Calculated properties

Calculations on MgZrAu4 [C2/m, no. 12] with DFT (r2SCAN) yield a plasma frequency of 4.34 eV, a rms Fermi velocity of 6.09 ×10⁵ m/s, a resistivity times mean free path of 17.2 ×10⁻¹⁶ Ω m², a lowest plasma frequency of 3.54 eV, a highest plasma frequency of 4.82 eV and a resistivity times mean free path along best axis of 13.6 ×10⁻¹⁶ Ω m².

Calculations on SrPt3In3 [Pmmn, no. 59] with DFT (r2SCAN) yield a plasma frequency of 4.68 eV, a rms Fermi velocity of 6.28 ×10⁵ m/s, a resistivity times mean free path of 15.2 ×10⁻¹⁶ Ω m², a lowest plasma frequency of 3.34 eV, a highest plasma frequency of 5.65 eV and a resistivity times mean free path along best axis of 10.6 ×10⁻¹⁶ Ω m².

With DFT (r2SCAN), we obtain for ordered Hf0.5Zr0.5Rh3 [P4/mmm, no. 123] a plasma frequency of 5.61 eV, a rms Fermi velocity of 5.01 ×10⁵ m/s, a resistivity times mean free path of 8.53 ×10⁻¹⁶ Ω m², a lowest plasma frequency of 5.56 eV, a highest plasma frequency of 5.63 eV and a resistivity times mean free path along best axis of 8.37 ×10⁻¹⁶ Ω m².

Calculations on HfTa5 [Cmmm, no. 65] with DFT (r2SCAN) yield a plasma frequency of 6.33 eV, a rms Fermi velocity of 4.40 ×10⁵ m/s, a resistivity times mean free path of 5.83 ×10⁻¹⁶ Ω m², a lowest plasma frequency of 5.19 eV, a highest plasma frequency of 6.90 eV and a resistivity times mean free path along best axis of 5.06 ×10⁻¹⁶ Ω m².